cubic Co$_{7}$Si$_{16}$Sn (space group Fm$\bar{3}$m)
functional: r2SCAN meta-GGA
bulk elastic modulus: 165 GPa

double perovskite NiO$_{6}$RuY$_{2}$
functional: r2SCAN meta-GGA
bulk elastic modulus: 191 GPa

hexagonal BFe$_{2}$O$_{12}$P$_{3}$ (space group P6$_{3}$/m)
functional: r2SCAN+U
bulk elastic modulus: 74 GPa

hexagonal AgGeY (space group P$\bar{6}$2m)
functional: r2SCAN meta-GGA
bulk elastic modulus: 91 GPa